DFT results

1. GeSe2 glass, reaction Ge-Se + H2 → Ge-H + H-Se of one molecule with one Ge-Se bond, one representative site, d(Ge–Se) = 2.38 Å, ∠Ge–Se–Ge = 80°, attacked Ge bound to 4 Se, leaving Se to 2 Ge: r2SCAN+rVV10 (remark: a learned potential made the glass) ΔE_ZPE (free gas + empty glass → pre-reactive complex) 0.02 eV, ZPE correction to the reaction energy (from the gas-phase molecule and pristine glass) 0.14 eV
2. cobalt monosilicide (CoSi) in P213, freestanding 1.86-nm-thick (110)-oriented thin film, 36 layers of atoms, both sides ending in Si and cut 0.58 Å out from the next Co/Si plane, temperature 300 K, conduction along [1-10]: DFT (r2SCAN) (remark: not checked against measurements; magnetic here, unlike the bulk, perhaps spuriously; functionals differ widely on its moments) G_ball/W (ΔE_F = -0.2 eV) 5.68 G₀/nm, G_ball/W (ΔE_F = -0.1 eV) 3.69 G₀/nm, G_ball/W (ΔE_F = +0.1 eV) 3.38 G₀/nm, G_ball/W (ΔE_F = +0.2 eV) 4.12 G₀/nm
3. parallel bilayer of CdI2-type CaBr2 sliding from AbC AbC to AbC BcA stacking, site order: bottom to top, uppercase = anion: rev-vdW-DF2 (remark: not checked against measurements; sensitive to the choice of valence shells) interlayer binding energy (in AbC BcA stacking) 10.31 meV/Å², barrier to interlayer sliding from the AbC BcA stacking order 14.49 meV per unit cell, sliding barrier per area (out of AbC BcA stacking) 0.941 meV/Å², sliding barrier relative to AbC AbC stacking 13.95 meV per unit cell, peak interlayer shear stress (out of AbC BcA stacking) 196 MPa
4. amorphous oxide with a metal composition of In:Ga:Zn = 1:3:6, O atom (bonded to 2 In and 1 Zn; to 2 In and 2 Zn without the defect; 3.99 Å from the defect) at an O vacancy holding one H (charge -1; as H on metal; the missing O was bonded to 1 In, 1 Ga and 2 Zn; nearest metals Zn at 1.9 Å, Zn at 2.0 Å, Ga at 2.0 Å, In at 2.2 Å and Zn at 2.8 Å): LAK on r2SCAN geometries (remark: such values missed their lab check; a learned potential made the glass; it may ionize in a larger cell; metals trap two of the electrons, and in HSE06 such forms are almost never as stable as charge +1; the sign means little, as η is near 1) electric quadrupole coupling constant C_Q of the O-17 nucleus 4.80 MHz